Calculated properties

At the r²SCAN+rVV10 level, intermetallic ScTiCo₄Al₂ in #123 shows a theoretical band gap of 0.00 eV.

At the GGA-PBEsol level, BaYSe2F in P4/mmm (-2% biaxial strain in the (001) plane) shows a total (electronic + ionic) dielectric constant of 28.7.

At the HSE level, the scandium hafnium tantalum phosphide Sc₃HfTa₂P₆ in #12 (with the lattice vectors of Sc₃HfZr₂P₆) shows a theoretical band gap of 0.00 eV.

At the HSE06+D3(BJ) level, Ag2BrCl3 in Pm shows a theoretical band gap of 0.00 eV.

At the r²SCAN+SOC level, Lu₂Se₃ (lutetium(III) selenide) in #167 shows a theoretical band gap of 2.23 eV.

According to GGA-PBEsol, WP₂ (tungsten diphosphide) in #12 (shear strain of +3.6% between the [100] and [010] directions) has a density of states within about 0.2 eV of the Fermi energy of 0.273 states/eV per atom, a direction-averaged Drude plasma frequency of 2.786 eV, a product of resistivity and electron mean free path, averaged over directions of 28.48 10⁻¹⁶ Ω m², an E_strained − E_unstrained of 6.981 meV/atom and a shearing stress of 4.311 GPa.

At the HSE level, ordered Rb₀.₅Cs₂.₅P in #156 shows a theoretical smallest direct gap of 0.638 eV.

According to r²SCAN, In₂BiSbO₈ in #71 has a formation energy per atom of -1.50 eV atom⁻¹.

According to optB86b-vdW, Sn₂TaSe₄Te₂ in #12 ((001) biaxial strain, ε = -1%) has a theoretical band gap of 0.00 eV.

At the r²SCAN level, ZrPt6Al in P4/mmm shows a density ρ of 17.25 g/cc, a mean nearest-neighbour (NN) spacing of 2.771 Å, a lattice parameter a of 3.972 Å, a cell length c of 7.860 Å and an average nearest-neighbor distance at the 12-coordinate Pt site of 2.799 Å.

According to r²SCAN, Ge2BiInTe5 in Cm has a formation energy per atom of -0.15 eV atom⁻¹.

According to DFT-LDA, Si₃Ge₂Sn in #119 (remark: doubtful: the gap is so narrow that the bands may be crossed or inverted) has a theoretical band gap of 0.09 eV.